When YLuAl2O6 (I-42m, no. 121) is calculated with DFT-PBE, the mean electron effective mass is 0.67 m_e.
When Cd2Zn3S4Se (R3m, no. 160) (at 1 GPa) is calculated with r²SCAN+rVV10, the mean electron effective mass is 0.17 m_e.
We ran revTPSS on Pb4Sn2Nb2O13 (Imm2, no. 44) and found that its mean electron effective mass is 0.34 m_e.
We ran DFT (LDA) on Mg6S5Se (P3m1, no. 156) (+2% biaxial strain in the (10-10) plane, other dimensions held) and found that its mean electron effective mass is 0.22 m_e.